At the rVV10 level, C2I4S2 (No. 14) shows a directionally averaged hole effective mass (harmonic mean) of 0.668 m0.
At the r2SCAN level, RbIrTe2 (No. 164) shows a formation energy from the elements of -0.65 eV/atom.
According to r2SCAN+D3(BJ), Ca2CdIBr5 (No. 8) (+1.2% strain applied along the [010] axis) has a mean atomic volume of 32.8 Å3/atom.
According to LAK, ordered ZnSe0.5Te0.5 (No. 166) (remark: doubtful: it includes the strain energy of another functional's geometry) has a formation energy from the elements of -0.29 eV/atom.